Calculated properties

Formula & Space group & Functional & Thorium 6d occupation number per atom & Thorium 6d band centre (filled states only, Fermi level at zero) [eV] & Thorium 5f occupation number per atom & Thorium 5f band centre (filled states only, Fermi level at zero) [eV] & Palladium 4d occupation number per atom & Palladium 4d band centre (filled states only, Fermi level at zero) [eV] \\
\hline
Th$_2$Pd & I4/mcm & DFT (r2SCAN) & 2.9 & -1.65 & 0.4 & -1.39 & 9.1 & -3.75 \\